Formula & Symmetry & Case & Theory & Remark & Result \\
\hline
S2 Te2 V1 W1 & No. 156 & +4.5% (0001) biaxial strain, out-of-plane dimension fixed & r²SCAN+rVV10 & doubtful: it includes the strain energy of another functional's geometry & energy relative to the unstrained cell 13.03 meV/atom \\
Co1 Rh1 & No. 166 & (112̄0) in-plane biaxial strain of -1% & MACE-MPA-0 (machine-learned potential) & - & volume 12.7 Å³/atom \\
Mo1 Se1 Te1 & No. 160 & - & PBE+D3(BJ) & - & volume 21.9 Å³/atom \\
tin monosulfide (SnS) & - & sheet & DFT-PBE & - & calculated smallest direct gap 1.605 eV \\